We ran HSE06 hybrid DFT on C_Si + F near the 4H-SiC/SiO₂ interface (polar faces) (0.8 Å inside 4H-SiC from interface 1, SiO₂/4H-SiC on the (0001) Si face) (remark: one site in one model; not checked against measurements) and found that its reaction energy ΔE for passivation with F₂ molecules as the atom reservoir (ΔE < 0 if exothermic, EF at midgap in 4H-SiC) is -4.18 eV and its passivation ΔE (exothermic negative) for reaction with HF giving off 1/2 H₂, Fermi level at gap center of 4H-SiC is -1.27 eV. We ran ωB97X-D3(BJ) on the gas-phase ligand exchange NiCl2 + Zn(C2H5)2 → Ni(C2H5)Cl + Zn(C2H5)Cl and found that its Ni–C internuclear separation for the new bond in the first-listed product is 1.84 Å, its Ni–C Mayer bond order in the first product (new bond) is 1.03, its first product's Hirshfeld charge on nickel is 0.14 e, its distance between the newly bonded Zn and Cl atoms in the second product is 2.11 Å, its Mayer bond order of the second product's new zinc–chlorine bond is 1.02 and its Hirshfeld charge at the Zn center of the second product is 0.50 e. We ran r2SCAN+rVV10 on the (101̄0) surface of GaN, capped with one NH₂ per top-layer Ga and one H per top-layer N, after uptake of 6.1 HF per nm² (surface unit cell of 0.99 nm²) (remark: from a provisional projection) and found that its H-N ICOHP (avg.), added H attached to 1 N is -8.87 eV and its average covalent bond order ICOBI between H and N for newly added H bonded to 1 N is 0.85. We ran HSE06-D3(BJ)//r2SCAN+rVV10 on the reaction Ta-O-H* + SiH3(NiPr2) → Ta-O-SiH3* + HNiPr2 (next cycle's ligand exchange; following O-H* + TaCl5 → O-TaCl4* + HCl and then O-TaCl4* + H2O → O-TaCl3(OH)* + HCl and then O-TaCl3(OH)* + H2O → O-TaCl2(OH)2* + HCl and then O-TaCl2(OH)2* + H2O → O-TaCl(OH)3* + HCl and then O-TaCl(OH)3* + H2O → O-Ta(OH)4* + HCl; the grafted Ta is bonded to one O and one OH of the surface) on α-cristobalite SiO₂(101) surface with 4.9 single silanol groups/nm² (1.63 nm² surface cell) (remark: r2SCAN+rVV10 missed its lab check on barriers; a barrierless path may exist; a higher saddle may lie on the way; the saddle covers only a later part of the step) and found that its energy barrier from the path's initial state is 0.05 eV, its barrier height measured from the separated reactants is -1.03 eV and its overall activation energy (maximum energy increase from any state to any later state, including desorption) is 0.56 eV. We ran r2SCAN ΔSCF on the Ca–F complex (CaAl–FO) in α-Al₂O₃ (charge 0, atom: F with 3 Al at 1.83 to 2.17 Å, 1 Ca at 2.09 Å and 1 O at 2.34 Å, part of the defect) (remark: such values missed their lab check, which had only other elements) and found that its F 1s core-level binding energy shift relative to substitutional F on the O site in charge state +1 is -0.36 eV, its initial-state term of ΔEB(F 1s) (reference: F on the O site, defect charge +1) is -0.58 eV and its F 1s XPS shift due to final-state effects (referenced to fluorine substituting for oxygen in the +1 charge state) is 0.22 eV. We ran ωB97X-D3(BJ) on the vapor-phase conversion of AlH(CH₃)₂ and GeH₄ into AlH₂(CH₃) and GeH₃CH₃ by exchange of ligands and found that its Al–H internuclear separation for the new bond in the first-listed product is 1.59 Å, its Al–H Mayer bond order in the first product (new bond) is 0.95, its first product's Hirshfeld charge on aluminum is 0.52 e, its distance between the newly bonded Ge and C atoms in the second product is 1.95 Å, its Mayer bond order of the second product's new germanium–carbon bond is 1.06 and its Hirshfeld charge at the Ge center of the second product is 0.28 e. When polar orthorhombic (Pca21) HfO₂ with Sn on 6.25% of the cation sites (Hf₃₀Sn₂O₆₄ SQS (one configuration), (001) film strained biaxially by -2%, collective polarization reversal, anions crossing the cation planes, Pbcm-mediated) is calculated with DFT (PBEsol) (remark: not checked against measurements), the ferroelectric switching barrier is 143.1 meV per formula unit, the energy of the switched state relative to the initial state, with the dopant sites unchanged is 0.2 meV per formula unit and the ½ΔP on switching, c-axis component is 67.8 μC/cm². We ran RPBE on rescaled rev-vdW-DF2 geometries on Nb_Rh in RhAl(110) (Al/Rh-terminated, site depth 0.2 Å) (remark: the same calculation in rev-vdW-DF2 missed its lab check on pure metals) and found that its Nb-for-Rh substitution energy vs. solid niobium and rhodium is 2.44 eV and its segregation energy relative to the equivalent site 4.3 Å below the surface (negative if this site is favored) is -0.65 eV. When a surface Co atom (bonded to 6 Si, and to Cl and W of the adsorbate; 0.5 Å below the adsorbate-free surface's top heavy atom) beside reacted WOCl4 (split into Cl2OW (on Co and Si), Cl (on Si) and Cl (on Co and Si)) on clean CoSi₂(111) with the surface stacking sequence Si/Co/Si (coverage = 0.91/nm2) is calculated with RPBE ΔSCF on r2SCAN+rVV10 geometries (remark: its lab check passed, but had no case like this; other products may be lower), the Co 2p3/2 binding energy shift relative to the substrate peak is -0.32 eV. When an O atom (bonded to 2 In and 1 Ga; 3.55 Å from the defect) at an O vacancy (charge +2; the missing O was bonded to 2 In, 1 Ga and 1 Zn; nearest metals In at 2.4 Å, In at 2.5 Å, Ga at 2.6 Å, Zn at 2.9 Å and Zn at 3.0 Å) in In-Ga-Zn oxide (amorphous, 3:2:1 metal atomic ratio) is calculated with HSE06 on r2SCAN geometries (remark: such values missed their lab check; a learned potential made the glass), the NQCC C_Q for ¹⁷O is 4.19 MHz. When an Ar interstitial defect (Arᵢ) in ordered In₀.₅Al₀.₅P (space group P4̄m2) is calculated with DD-RSH-CAM (remark: the carriers may be the host's own; a lower state may be missing; this method missed its lab check), the highest stable charge q is 2 e and the lowest stable net charge is 0.00 e. We ran rev-vdW-DF2 on an interstitial N atom beneath the Rh(100) surface (least strongly bound atom of the N adlayer (5.2 nm⁻², 3 per cell), lowest-energy site at a depth of up to 2.15 Å, other adatoms remaining on the surface) and found that its height of N relative to the top atomic plane of the clean surface is -0.56 Å, its shortest N–Rh distance is 1.84 Å, its distance from N to its nearest N neighbor in the adlayer is 3.58 Å and its Bader net atomic charge Q(N) is -0.73 e. We ran PBEsol on HSE06 geometries on the Cl–Li complex (ClO–LiGa) in beta-Ga₂O₃ (space group C2/m) (charge +1, spin 1, on the Ga site with 4 O at a mean 1.84 Å and the O site with 3 Ga at a mean 1.91 Å, about Cs symmetry, nucleus: Ga with 4 O at 1.81 to 1.86 Å, 3.26 Å from the atom with the most spin) and found that its ⁶⁹Ga quadrupolar coupling constant CQ is -22.6 MHz and its net unpaired spin inside the atomic Voronoi polyhedron is -0.002 electrons. When an O atom (of a hydroxyl; neighbours Zn at 2.02 Å (which has 4 O), Zn at 2.10 Å (4 O), Zn at 2.10 Å (4 O); H at 0.968 Å; 0.97 Å from the defect) at an O vacancy holding two H (charge +2; as one H on metal and a hydroxyl; the missing O was bonded to 1 Ga and 3 Zn; nearest metals Ga at 1.8 Å, Zn at 1.9 Å, Zn at 2.5 Å, Ga at 3.2 Å and Zn at 3.2 Å) in amorphous Ga-Zn oxide (Ga:Zn = 1:5) is calculated with LAK on r2SCAN geometries (remark: such values missed their lab check; a learned potential made the glass), the NQCC C_Q for ¹⁷O is -7.08 MHz and the electric field gradient asymmetry parameter is 0.37. We ran harmonic transition-state theory on r2SCAN+rVV10//rev-vdW-DF2 on the decomposition of SiBr₂Cl₂* to SiBr₂Cl* and Cl* on the Sc/Si-terminated (010) surface of ScSi indexed with c < a < b (remark: the same calculation in rev-vdW-DF2 missed its lab check on barriers; it probably has a faster way to split; only an estimate, as no saddle converged; a reactant or product has no intact minimum) and found that its log10 of the reverse rate constant in s⁻¹ at 300 °C, per site at unit coverages is -23.1. When a substitutional Gd impurity at the Ga site (GdGa) in zinc-blende GaSb (space group F4̄3m) is calculated with r2SCAN+rVV10, the nearest-neighbour distance dNN of Gd (neighbour: Sb), charge 0 is 2.94 Å and the displacement of Gd from the lattice site in charge state 0 is 2.24 Å. When the aqueous cleavage of the Si-Si bond of Si(OSiH3)2(SiH3)-SiH3 (a cluster model of silicon under its native oxide) by F⁻ (3 further explicit waters, etchant at 1 mol/L, associative path) is calculated with PBE0-D3(BJ)/SMD//B3LYP-D4 (remark: this method missed its lab check), the relative Gibbs energy of the third transition state (Si-O bond formation, 25 °C, separated reactants = 0) is 70.7 kJ/mol and the free energy of the third intermediate, with the bond cleaved and a new group attached to the centre, with respect to the isolated reactants at 25 °C is 66.8 kJ/mol. When the Si–vacancy complex (SiIn–VIn) in c-In₂O₃ (charge -2, C1 symmetry, local vibrational mode: the 2nd highest of 4) is calculated with r2SCAN meta-GGA, the fraction of the mode's kinetic energy on an O atom 1.68 Å from the defect's Si (larger fraction of 2 such atoms) is 0.47, the mode kinetic energy fraction on O at 1.68 Å from the defect Si atom (lower value of 2 such neighbors) is 0.29, the mode kinetic energy fraction on the defect Si is 0.15 and the fraction of the mode's kinetic energy on one O atom 1.63 Å from the defect Si atom is 0.06. We ran optB88-vdW//rev-vdW-DF2 on SiCl₃ on Ni-terminated δ-Ni₂Si(100) (b < a < c setting) with 15.3 Si nm⁻² preadsorbed (1.05 nm² surface supercell) (remark: the same calculation in rev-vdW-DF2 missed its lab check on clean surfaces) and found that its ΔEf (vs. HCl(g), SiH₄(g), H₂(g)) is -3.40 eV and its coverage-induced change in adsorption energy from the clean surface (positive if weaker) is 0.64 eV. When Zr(CH3CH(CH2)CH3)Br3 adsorbed on Al-terminated D023-ZrAl3(110) is calculated with rev-vdW-DF2, the shortest Zr–Al bond length between adsorbate and surface is 2.92 Å, the d_min(Zr_ads-Zr_surf) is 3.01 Å, the shortest Br–Al bond length between adsorbate and surface is 2.54 Å, the shortest C–Al bond length between adsorbate and surface is 2.21 Å, the d_max(Zr-Br) within the adsorbate is 2.75 Å and the intramolecular Zr–C bond length of the adsorbed species is 2.48 Å. We ran HSE06 hybrid DFT on the Ti–vacancy complex (TiMg–VMg) in MgO (space group Fm3̄m) (charge +1, spin 1/2, about Cs symmetry, nucleus: Mg with 6 O at 2.01 to 2.23 Å, 2.23 Å from the atom with the most spin) (remark: HSE06, which gave the structure, may spread the hole too far; the isotropic part lacks core polarization) and found that its smallest-magnitude principal value of the ²⁵Mg hyperfine tensor is 4.02 MHz, its magnesium-25 hyperfine interaction along the principal axis of second-strongest coupling is 6.40 MHz and its largest-magnitude principal value of the ²⁵Mg hyperfine tensor is 6.40 MHz. When the V_O+H complex in a-InSnO with In:Sn = 5:1 is calculated with HISS (remark: a learned potential made the glass; not checked against measurements; in r2SCAN it would probably ionise first at most sites), the standard deviation of the easiest single hop's barrier height over sites, for H hopping from metal to metal in charge state +1 is 0.68 eV. We ran r2SCAN+rVV10 on a C atom (bonded to 2 F and C, and to Si of the surface) of intact adsorbed hexafluorobutadiene on adsorbate-free (100) surface of Si₀.₅Ge₀.₅ with p(2×2)-ordered tilted dimers (coverage = 0.82/nm2) (remark: one random arrangement of the alloy) and found that its minimum C–F bond length is 1.37 Å, its largest bond length d(C–F) is 1.38 Å, its d(C–C) is 1.51 Å, its adsorbate–substrate bond distance d(C–Si) is 1.95 Å and its z coordinate relative to the highest non-hydrogen atom of the slab without adsorbate is 1.4 Å. When the reaction Si-O + H2S → Si-SH + H-O of one molecule with one Si-O bond in organosilicate glass (SiCOH) with one methyl group to three Si (modelled as Si30C10O55H30) (at one 1.62 Å bond picked for a low transition state, with the attacked Si bonded to 4 O, and the leaving O to 2 Si at an angle of 122° to the bond) is calculated with r2SCAN+rVV10 (remark: this method missed its lab check on reaction energies; the glass is a bond-switching model), the Gibbs free energy of reaction at 25 °C with each gas at 1 bar is 1.06 eV, the Gibbs free energy of reaction at 400 °C with each gas at 1 bar is 1.64 eV and the Gibbs free energy of reaction at 900 °C with each gas at 1 bar is 2.36 eV. When TiO₂:Sc,Li (rutile, 1 Sc_Ti + 1 Li_i in 16 f.u.) (stress-free P1 cell, most stable atomic arrangement found, axes from the ideal rutile unit cell (a ≤ b)) is calculated with r2SCAN+rVV10 (remark: not checked against measurements; the rutile cell can't hold a distortion that may lower it), the unit-cell edge length a is 4.590 Å, the b is 4.654 Å, the lattice constant c is 2.960 Å, the V/Z is 31.61 Å³ and the greatest deviation of any interaxial angle from 90° is 0.2 degrees. When gaseous TiCpF2 (name: (cyclopentadienyl)difluorotitanium) is calculated with G0W0@ωB97X-D3(BJ)//ωB97X-D3(BJ) (remark: not checked against measurements), the binding energy of occupied level 1, counted from the highest, with levels of like energy grouped is 8.1 eV, the binding energy of occupied level 2, counted from the highest, with levels of like energy grouped is 9.7 eV, the binding energy of occupied level 3, counted from the highest, with levels of like energy grouped is 9.9 eV, the binding energy of occupied level 4, counted from the highest, with levels of like energy grouped is 13.8 eV, the binding energy of occupied level 5, counted from the highest, with levels of like energy grouped is 13.8 eV and the binding energy of occupied level 6, counted from the highest, with levels of like energy grouped is 13.8 eV. When a lone Si adatom on an octahedrally coordinated (1T) ZrS₂ monolayer is calculated with r2SCAN+rVV10 (remark: may depend on the cell and k-mesh), the closest S separation at the energetically most favourable adsorption site is 2.33 Å, the height above the topmost atom of the clean surface at the most stable adsorption site is 1.17 Å, the Bader charge at the lowest-energy site is 1.30 e and the Hirshfeld spin moment (absolute value) of the adsorbed atom at its global-minimum adsorption site is 0.01 Bohr magnetons. When oxygen vacancy in amorphous In–Ga–Sn–O (In:Ga:Sn = 1:1:1) (site-averaged value) is calculated with HISS (remark: a learned potential made the glass; not checked against measurements), the lowest single-hop vacancy migration barrier, charge +2 is 0.84 eV. We ran BEEF-vdW on rev-vdW-DF2 geometries on an ordered monolayer of the carboxylic acid C19H38O2 (R-COOH → RCOO* + H*, R = octadecyl, H* on a surface anion) on bare rutile SnO₂(110) (remark: not checked against measurements; sensitive to the slab's thickness; a small difference, which magnifies errors) and found that its ΔE per added molecule (2.33 → 3.11 molecules/nm², ΔE < 0 favorable) is -2.3 eV. When a near-interfacial H_i defect in the a-HfO₂/single-layer WS₂ heterostructure (0.4 Å into the monolayer WS2 from interface 1, bonded to 1 O at charge +1, bonded to 1 Hf at charge -1, Fermi level at the VBM of monolayer WS2, against H2 molecules) is calculated with HISS (remark: one site in one model; its depth differs with its charge; not checked against measurements), the formation energy of the -1 charge state is 2.60 eV. When interstitial In in zinc-blende AlAs (space group F-43m) (in the lowest form on its migration path) is calculated with DD-r2SCAN (remark: a rival form or path lies close; not checked against measurements), the V_rel (q = +1, EF = VBM) is 24.5 Å³ and the ΔV_rel (q = +1, EF = EC) is 21.6 Å³. We ran ωB97X-D3(BJ) on gaseous NbF4(NHtBu)⁺ (doublet, cation of: (tert-butylamido)tetrafluoroniobium) (remark: the ion is at best metastable) and found that its zero-point vibrational energy (ZPVE) is 4.017 eV.